Simulation summary

With r²SCAN on r²SCAN+rVV10 geometries, we obtain for a surface Cu atom (bonded to 11 Cu, and to Mo of the adsorbate; 1.1 Å below the adsorbate-free surface's top heavy atom) beside the adsorbed product of the step MoO2Cl2 → MoO2Cl* + Cl* on bare Cu(110) (coverage 0.93 per nm²) (remark: not fully relaxed in its magnetic state; the product may have lower forms) a ground-state Bader charge of Cu of -0.03 e and a Q_Bader of Cu (final state, incl. core-hole charge) of 0.50 e.